ZnZrO3 in R-3c by r2SCAN+rVV10 → density 5.69 g/cm³, energy above competing phases 100 meV/atom, cohesive energy 6.09 eV/atom
hexagonal HfNiSi in No. 194, nonmagnetic calculation by r2SCAN meta-GGA → density 9.85 g/cm³, cohesive energy 6.01 eV/atom, states at Fermi level 0.605 per eV per atom